Within DFT-r2SCAN, monoclinic ZnHf₆N₃ (space group P2₁/m) is found to have a net spin moment of 0.00 μB per atom. orthorhombic Sr₂Pd₄In₃ (space group Cmce) was studied in DFT-r2SCAN, where its cell volume per atom equals 21.9 Å³/atom. Within DFT-r2SCAN, orthorhombic Pd₄Si (space group Cmmm) (remark: −1.53 eV and −1.85 eV on other faces) is found to have a CO adsorption energy using the regularized-restored SCAN (r²SCAN) functional of -1.759 eV. Within DFT-HSE06, monoclinic K₂CdSiS₄ (space group C2) is found to have a calculated E_g (direct) of 3.98 eV and a calculated E_gap with SO coupling of 3.82 eV.